{"formula": "In₃GaN₄ (indium gallium nitride)", "sg": "P3m1, trigonal", "xc": "r2SCAN", "lowest zone-centre optic mode frequency (negative when imaginary) [cm⁻¹]": 65.80}
{"formula": "SbO₂", "sg": "Fm-3m, cubic", "xc": "r2SCAN", "DOS within ~0.2 eV of E_F [states/eV per atom]": 0.464, "mean magnitude of the group velocity on the Fermi surface [10⁵ m/s]": 3.896}
{"formula": "ZrTi₂MoN₄ (zirconium titanium molybdenum nitride)", "sg": "R3m, rhombohedral", "case": "under +1.12% shear between [0001] and [1-100]", "xc": "PBE", "DOS within ~0.2 eV of E_F [states/eV per atom]": 0.465, "strain energy [meV per atom]": 0.770, "shearing stress [GPa]": 2.132}
{"formula": "half-Heusler YNiBi", "sg": "F-43m", "xc": "CHGNet 0.3.0+D3(BJ) (machine-learned potential)", "remark": "without LO-TO splitting", "maximum zone-center phonon frequency (no LO-TO splitting) [cm⁻¹]": 138}